Crystal & System & Functional & Remark & Indium-115 quadrupolar coupling C_Q [MHz] & Asymmetry parameter of the nuclear quadrupole interaction \\
\hline
InGaZnO4 in a low-density amorphous state at 5.53 g/cm³ & In atom (neighbours O at 1.97, 2.01, 2.07 and 2.20 Å; nearest metal Ga at 2.75 Å; 3.32 Å from the defect) at an O vacancy (charge +2; the missing O was bonded to 2 In and 1 Zn; nearest metals Zn at 2.8 Å, In at 2.9 Å, Zn at 3.2 Å, In at 3.3 Å and Ga at 3.6 Å) & r2SCAN & such values missed their lab check, which had only other elements; a learned potential made the glass & 403 & 0.16 \\